Simulation summary

Q: What does DFT-HSE06 give for BaSrNb2O6 [Fm-3m, no. 225] (remark: doubtful: the cell and its end members may not have kept one structure)?
A: The enthalpy of mixing ΔH_mix from the Pm-3m end members BaNbO3 and SrNbO3 is 3.578 meV/atom.